Task: estimate the r2SCAN meta-GGA result for a Bi atom occupying a Sn lattice site (BiSn) in SnS2 (I-42d, #122) (substitution level 1/10).
Answer: lattice constant a 5.907 Å, lattice constant c 10.04 Å, mean distance from the doped site to its 4 nearest neighbours 2.603 Å and change in volume per atom 1.430 %

Task: estimate the r2SCAN meta-GGA result for a Ge atom occupying a Si lattice site (GeSi) (6-fold site) in Sc3Si5 (P31m, #157) (substitution level 1/15).
Answer: lattice constant a 6.333 Å, lattice constant c 3.881 Å, mean distance from the doped site to its 2 nearest neighbours 2.462 Å and change in volume per atom 0.872 %

Task: estimate the r2SCAN meta-GGA result for a Hg atom occupying an In lattice site (HgIn) in In2Te3 (I4_1md, #109) (substitution level 1/12).
Answer: lattice constant a 8.111 Å, lattice constant c 12.77 Å, mean distance from the doped site to its 4 nearest neighbours 2.889 Å and change in volume per atom -0.969 %

Task: estimate the r2SCAN meta-GGA result for CaRh2Ge2 (P4/nmm, #129).
Answer: lattice constant a 4.219 Å and lattice constant c 10.01 Å

Task: estimate the r2SCAN meta-GGA result for a Lu atom occupying a Ti lattice site (LuTi) in L12 TiPt3 (Pm-3m, #221) (substitution level 1/8).
Answer: lattice constant a 3.937 Å, mean distance from the doped site to its 12 nearest neighbours 2.846 Å and change in volume per atom 1.254 %

Q: What does r²SCAN+D3(BJ) give for In6Se5S (P3m1, #156)?
A: The lattice constant a is 3.998 Å and the lattice constant c is 25.14 Å.

Task: estimate the r2SCAN meta-GGA result for gamma′-TiCo3 (remark: doubtful).
Answer: lattice constant a 3.587 Å
Experiment gives it a = 3.613 Å (cubic).

Q: What does r2SCAN meta-GGA give for NiAl (P-3m1, #164)?
A: The lattice constant a is 2.678 Å and the lattice constant c is 12.31 Å.

Task: estimate the r2SCAN meta-GGA result for a Fe atom occupying a Pd lattice site (FePd) in Pt2Pd4B (Fddd, #70) (substitution level 1/16).
Answer: lattice constant a 5.771 Å, lattice constant b 7.957 Å, lattice constant c 17.16 Å, mean distance from the doped site to its nearest neighbour 2.312 Å and change in volume per atom -0.417 %

Task: estimate the r2SCAN meta-GGA result for an Al atom occupying a Mg lattice site (AlMg) in Ca2MgCu2 (P-3m1, #164) (substitution level 1/6).
Answer: lattice constant a 4.340 Å, lattice constant c 8.037 Å, mean distance from the doped site to its 6 nearest neighbours 2.487 Å and change in volume per atom -0.826 %

Task: estimate the HSE06 hybrid DFT result for wurtzite ZnTe.
Answer: lattice constant a 4.337 Å and lattice constant c 7.129 Å
When it is measured, a = 4.31, c = 7.09 Å (hexagonal high-temperature form, high-temperature form, above 430 C).

Q: What does r2SCAN meta-GGA give for Ag3Ga2Al6 (R-3m)?
A: The lattice constant a is 2.924 Å and the lattice constant c is 73.27 Å.

Q: What does r2SCAN meta-GGA give for N substituting for C (site 1 of 6) in TiMoSiC3 (P3m1) (1 in 18)?
A: The lattice constant a is 3.218 Å, the lattice constant c is 16.01 Å, the mean distance from the doped site to its 4 nearest neighbours is 1.932 Å and the change in volume per atom is -1.086 %.

Q: What does r2SCAN meta-GGA give for a Bi atom occupying a Ti lattice site (BiTi) in K2TiS3 (C2/c, #15) (substitution level 1/4)?
A: The lattice constant a is 11.96 Å, the lattice constant b is 8.312 Å, the lattice constant c is 6.771 Å, the mean distance from the doped site to its 5 nearest neighbours is 2.638 Å and the change in volume per atom is 5.112 %.

Task: estimate the r2SCAN meta-GGA result for a Si atom occupying an Al lattice site (SiAl) in Rb6AlSb3 (P2_1/m, #11) (substitution level 1/4).
Answer: lattice constant a 10.73 Å, lattice constant b 6.245 Å, lattice constant c 12.43 Å, mean distance from the doped site to its 3 nearest neighbours 2.571 Å and change in volume per atom -0.149 %

Task: estimate the r2SCAN meta-GGA result for Rb2TaSBr5 (I4mm, #107).
Answer: lattice constant a 7.379 Å, lattice constant c 10.82 Å, density 4.417 g/cm³, mean distance to the nearest neighbour 2.759 Å and mean distance from Rb to its 12 nearest neighbours 3.737 Å

Q: What does r2SCAN meta-GGA give for a Pb atom occupying an Ag lattice site (PbAg) in Y4Ag (I4/m, #87) (substitution level 1/5)?
A: The lattice constant a is 8.974 Å, the lattice constant c is 3.714 Å, the mean distance from the doped site to its 8 nearest neighbours is 3.228 Å and the change in volume per atom is 1.393 %.

Q: What does HSE06 hybrid DFT give for Nb2O5 (C2/m, #12) (remark: doubtful: two programs disagree under PBEsol)?
A: The lattice constant a is 8.446 Å, the lattice constant c is 5.716 Å and the mean distance to the nearest neighbour is 1.843 Å.

Q: What does r2SCAN meta-GGA give for a Sb atom occupying an As lattice site (SbAs) in Sr2Mn3As2O2 (C2/m, #12) (substitution level 1/8)?
A: The lattice constant a is 5.848 Å, the lattice constant b is 5.847 Å, the lattice constant c is 10.04 Å, the mean distance from the doped site to its 4 nearest neighbours is 2.750 Å and the change in volume per atom is 1.327 %.

Q: What does r2SCAN meta-GGA give for Ca2AgZn3Sn4 (P-4m2, #115)?
A: The lattice constant a is 4.511 Å and the lattice constant c is 11.57 Å.

Task: estimate the r2SCAN meta-GGA result for a Cu atom occupying a Rh lattice site (Cu_Rh) (next to 4 Rh, 8 Ti and 2 V) in Ti6VRh5 (C2/m, #12) (substitution level 1/15).
Answer: lattice constant a 4.332 Å, lattice constant b 12.97 Å, lattice constant c 6.233 Å, mean distance from the doped site to its 14 nearest neighbours 2.829 Å and change in volume per atom -0.183 %

Q: What does r2SCAN meta-GGA give for a Pb atom occupying an In lattice site (PbIn) in AgInTe2 (I-42d, #122) (substitution level 1/8) (remark: doubtful: the k-mesh, or the interpolation on it, may be too coarse)?
A: The lattice constant a is 6.568 Å and the lattice constant c is 12.83 Å.

Q: What does r2SCAN meta-GGA give for a Sn atom occupying a Ge lattice site (SnGe) in GeSi8C (Cm, #8) (substitution level 1/4)?
A: The lattice constant a is 19.43 Å, the lattice constant b is 3.712 Å, the lattice constant c is 5.261 Å, the mean distance from the doped site to its 4 nearest neighbours is 2.518 Å and the change in volume per atom is 1.279 %.

Task: estimate the r2SCAN meta-GGA result for ScCo2 (P6_3/mmc, #194).
Answer: lattice constant a 4.847 Å, lattice constant c 8.125 Å, density 6.541 g/cm³, mean distance to the nearest neighbour 2.568 Å and shortest distance between two atoms 2.416 Å